| Formula | System | Method | Remark | Result |
|---|---|---|---|---|
| the second intermediate in the aqueous cleavage of the Si-H bond of Si(OH)F2-H by HF2⁻ | 3 further explicit waters, etchant at 1 mol/L, associative path; at this point: adduct | B3LYP-D4/C-PCM | - | interatomic distance r(Si-H) for the bond to the departing group 1.503 Å |
| clean Si0.5Ge0.5(100)-p(2×2) with buckled dimers | reaction AsH3 → AsH2* + H*, slab cell with a surface area of 1.22 nm² | r²SCAN+rVV10 | this method missed its lab check on barriers; a lower path may exist; one random arrangement of the alloy | energy barrier with respect to the adsorbed state 0.31 eV; apparent barrier (transition state vs. separated reactants) -0.67 eV |
| short-circuited metal-ferroelectric-metal capacitor of P4mm PbTiO3(001) with RuO2-terminated SrRuO3(001) as the metal | single-domain PbO-terminated slab at -3% biaxial misfit strain, 17 cation layers thick, cubic perovskite SrRuO3 constrained to the slab's in-plane lattice, abrupt contacts | r²SCAN+rVV10 | not checked against measurements | algebraically smaller principal strain of the electrode made commensurate with the film (compression negative) -4.0 %; higher principal misfit strain in the electrode fitted to the film (+ tensile, − compressive) -4.0 % |
| reaction Ni(dmap)* + O* → Ni(CH3N(CH3)CH2C(CH3)O)* + OH* on Ni(111) | dmap: 1-dimethylamino-2-propoxide | r²SCAN+rVV10//rev-vdW-DF2 | the same calculation in rev-vdW-DF2 missed its lab check | activation energy relative to the separately adsorbed reactants 1.11 eV |
| free-standing (101) slab of polar orthorhombic (Pca21) HfO2 with 8 cation layers | polar axis along c, 1 O per surface replaced by 2 F each, per 36 Å² cell | HSE06 on r²SCAN+rVV10 geometries | not checked against measurements; it may have no barrier to the lower form; only metastable; the k-mesh can miss a band edge | electron affinity of the P+ face measured from the bulk EC 2.14 eV; bulk-referenced electron affinity (negative polarization face) 4.61 eV |
| a free-standing (101) film of 6 cation layers cut from rutile (P42/mnm) TiO2 | 2×1 cell, with 2 × (O added as a peroxide) on each face per 50 Å² cell | r²SCAN+rVV10 | not checked against measurements | effective coordination number in cation layer 1 from the surface, averaged over both faces 5.3; effective coordination number in cation layer 2 from the surface, averaged over both faces 5.7; effective coordination number in cation layer 3 from the surface, averaged over both faces 5.9 |
| HF-induced Si–O scission of Si(NHSiH3)(OSiH3)(OH)-OSiH3 (SiON cluster model) in water | associative alternative to the lowest reaction path identified, at 1 M etchant with 3 more explicit waters | ωB97M-V/SMD//B3LYP-D4 | this method missed its lab check; a structure keeps a stray imaginary mode | Gibbs free energy barrier at 25 °C (largest rise from the reactants or any preceding minimum) 56.0 kJ/mol |
| (111)-oriented bixbyite In2O3 with a bare surface | surface In atom (bonded to 4 O, and to Cl of the adsorbate; 1.0 Å below the adsorbate-free surface's top heavy atom) beside reacted MoO2Cl2 (split into ClMoO2 (on In and O) and Cl (on In)), θ = 0.56 nm⁻² | PBEsol ΔSCF on r²SCAN+rVV10 geometries | its lab check passed, but had no case like this; other products may be lower | In 3d5/2 binding energy shift relative to the substrate peak 0.55 eV |
| the gas-phase reaction Nb(OiPr)5 → Nb(OH)(OiPr)4 + propene | - | PBE0-D3(BJ) | not checked against measurements | enthalpy change of the reaction at 298 K 74.4 kJ/mol; ΔS_rxn at 298 K and 1 bar 179 J/(mol K) |
| surface reaction CCHCHC(a) → CHCHC(a) + C(a) over Al-terminated CuAl2(001) (θ phase) | - | rev-vdW-DF2 | not checked against measurements | reaction energy with each species adsorbed separately 0.25 eV |
| P_S in free-standing puckered monolayer SnS | - | r²SCAN+rVV10 | an unsure charge correction; such values missed their lab check | (+/2+) double donor level above the valence band -0.48 eV; (+/2+) double donor level below the conduction band 2.35 eV; vacuum-referenced (+2/+1) charge transition level -5.43 eV |
| polar orthorhombic (Pca21) ZrO2 with Si on 6.25% of the cation sites | (001) epitaxial film, biaxial strain of -1%, alloy modelled by one Zr30Si2O64 SQS, spatially uniform switching by oxygen transit through the metal planes, via Pbcm | DFT (LDA) | the same calculation in r2SCAN+rVV10 missed its lab check; real films switch at far lower fields | intrinsic Ec from the steepest slope of the path (forward) 21.8 MV/cm; intrinsic coercive field from max. dE/dP along the path, backward switching 19.2 MV/cm |